| formula | space group | system | functional | remark | result |
|---|---|---|---|---|---|
| SrCa2As2 | P-3m1, trigonal | - | LDA | - | calculated lowest direct band-gap energy E_dir 1.808 eV |
| Al4P3Sb | Amm2, orthorhombic | uniaxial strain ∥ [100]: -3.6% | HSE06 | - | calculated lowest direct band-gap energy E_dir 0.741 eV |
| RuCu2Al3 | P-3m1, trigonal | - | HSE06 | - | ΔE_f -0.47 eV atom⁻¹ |
| PtH2Br2 | Cmmm, orthorhombic | - | HSE06+D3(BJ) | without LO-TO splitting | maximum zone-center phonon frequency (no LO-TO splitting) 2100 cm⁻¹ |
| Pb5Se4Te | R3m | - | HSE06 | - | calculated E_gap 1.48 eV |
| Pt2In | P-1 | - | r²SCAN | - | V/N 16.7 Å^3/atom |
| BSiPN4 | R3 | - | PBEsol | - | ΔE_f -0.88 eV atom⁻¹ |
| Mg2Cd3S3Se2 | R3m | +3% biaxial strain in the (0001) plane | PET-MAD-S 1.6+D3(BJ) (machine-learned potential) | without LO-TO splitting | maximum zone-center phonon frequency (no LO-TO splitting) 367 cm⁻¹ |
| AlPSe3 | C2/m, monoclinic | - | r2SCAN+rVV10 | doubtful: it includes the strain energy of another functional's geometry | ΔE_f -0.43 eV atom⁻¹ |
| Cu2AlGaO4 | P-6m2, hexagonal | m/n superlattice, m = 2, n = 2 | PBEsol | - | V/N 10.4 Å^3/atom |
| Sc2Te | I4/mmm | - | rMS-RPBEl | - | V/N 23.1 Å^3/atom |
| LaYV2O8 | I-4m2, tetragonal | - | PBEsol | - | bulk modulus K 125 GPa |